Simulation summary

compound; case; theory; remark; ¹⁷O quadrupole coupling constant (C_Q) [MHz]
InGaZnO4 (amorphous, quench rate = 270 K/ps); "O atom (bonded to 1 Ga and 3 Zn; 2.84 Å from the defect) at an O vacancy holding one H (charge -1; as H on metal; the missing O was bonded to 2 In and 2 Zn; nearest metals Zn at 1.7 Å, Zn at 1.9 Å, In at 2.7 Å, In at 2.7 Å and Ga at 3.2 Å)"; LAK on r²SCAN geometries; "such values missed their lab check; a learned potential made the glass; metals trap two of the electrons, and in HSE06 such forms are almost never as stable as charge +1; includes a lasting rearrangement of the glass; the sign means little, as η is near 1"; 2.92